Crystal  Symmetry  Case  Method  Remark  Result
monoclinic KAgInCl6  No. 5  (100) slab, t_film = 13.8 Å  PET-OMAD-S (machine-learned potential)  -  E_surf 0.11 J m-2
orthorhombic Ag9Cu  No. 47  neutral boron at an interstitial site, 40-atom supercell  N12  -  electronic density of states near the Fermi level (within about 0.4 eV) 0.270 states/eV per atom
monoclinic La2Mn2CGe2  No. 12  (010) slab, t_film = 8.2 Å  PBEsol  -  E_surf 1.74 J m-2
monoclinic BiSb3S3Te3  No. 6  sheet, thickness 1 layer  revTPSS  doubtful  E_vac − E_CBM 4.35 eV
trigonal Nb3V8Al  No. 156  neutral antisite aluminum on the niobium sublattice (next to 1 Al, 3 Nb and 12 V), 36-atom supercell  HISS  -  electronic density of states near the Fermi level (within about 0.4 eV) 0.768 states/eV per atom
triclinic CaZrSiGeO7  No. 1  -  r2SCAN  doubtful: the cell and its end members may not have kept one structure  excess enthalpy over a mechanical mixture of C2 CaZrSi2O7 and C2 CaZrGe2O7 2.122 meV atom⁻¹
trigonal Nb5WC3  No. 156  molybdenum substitutional on tungsten, 1 of 4 replaced  r2SCAN  -  electronic density of states near the Fermi level (within about 0.4 eV) 0.395 states/eV per atom
monoclinic LaScO3  No. 11  -  HSE06  -  shortest interatomic contact 1.984 Å
hexagonal HfRe2  No. 194  -  PBEsol  -  electronic density of states near the Fermi level (within about 0.4 eV) 0.857 states/eV per atom
monoclinic LuSbI6  No. 5  sheet, 3 layers thick  rVV10  -  ionization potential (IP) 6.22 eV
monoclinic CsClF2  No. 12  selenium substitutional on chlorine, 1 of 8 replaced  LC-ωPBE  doubtful  computed maximum gap around the Fermi energy 7.739 eV
tetragonal PdNiAu6  No. 139  (100) slab, t_film = 4.0 Å  HISS  doubtful: it includes the strain energy of another functional's geometry  E_surf 0.85 J m-2